We ran optB88-vdW on trigonal ZrGeCl6 (P-31m, no. 162) and found that its electron effective mass is 2.15 m0.